Computed values

low-cristobalite SiO2 (101) facet terminated by single silanols at 4.9/nm², Si atom (in Cl2H2NSi; bonded to N and 2 Cl, and to O of the surface) of the adsorbed product of the step O-SiCl3* + NH3 → O-SiCl2(NH2)* + HCl (earlier: SiCl4 binds at O-H and loses Cl as HCl), surface concentration Γ = 0.61 nm⁻² by PBEsol ΔSCF on r2SCAN+rVV10 geometries (remark: not checked against measurements; the product may have lower forms) -> XPS chemical shift of Si 2p3/2 vs. Si bonded to 4 Cl in SiCl4(g) -1.23 eV
chlorine-passivated Si(100)-2×1 surface with a single Cl on every dimer atom, Si atom (in SiH3; bonded to 3 H, and to Cl of the surface) of reacted Si2H6 (split into ClH3Si (with Cl from the slab, with no bond to the surface) and SiH3 (on Si)), surface concentration Γ = 0.85 nm⁻² by HSE06 ΔSCF on r2SCAN+rVV10 geometries (remark: not checked against measurements; other products may be lower) -> ΔE_B(Si 2p3/2) relative to Si coordinated by 3 H and one Si in Si2H6 gas 0.23 eV